Calculated properties

Calculations on lithium hafnate [C2/c] (ion: Cu, by: interstitial, directions: 1) with HSE06 (on a learned potential's structures, which DFT didn't relax again where its forces were small, with any size correction from that potential's own relaxations, and in HSE06's lattice) yield a HSE06 diffusion barrier for interstitial copper along the most favourable path of 0.24 eV.
With a search for hops corrected in HSE06 (with a learned potential, which alone relaxed some or all structures), we obtain for HfO2 [Pbca] (ion: Cu, by: interstitial, directions: 1) a HSE06 diffusion barrier for interstitial copper along the most favourable path of 1.93 eV.
With a search for hops corrected in HSE06 (with a learned potential, which alone relaxed some or all structures), we obtain for DyPaO$_4$ [R-3m] a HSE06 diffusion barrier for interstitial copper along the most favourable path of 1.38 eV.
Calculations on LaScSi$_2$B$_2$O$_{10}$ [Pc] (ion: Cu, by: interstitial, directions: 1) with HSE06 (on a learned potential's structures, which DFT didn't relax again where its forces were small, with any size correction from that potential's own relaxations, and in HSE06's lattice) yield a HSE06 diffusion barrier for interstitial copper along the most favourable path of 2.97 eV.